{"formula": "low-density a-InGaZnO4 (ρ = 5.53 g/cm³)", "case": "O atom (bonded to 1 In, 1 Ga and 1 Zn at 1.79 to 2.10 Å), quenched, defect-free, sample ID 8", "xc": "HSE06 on r2SCAN geometries", "remark": "such values missed their lab check; a learned potential made the glass", "quadrupole coupling C_Q of ¹⁷O [MHz]": 4.34}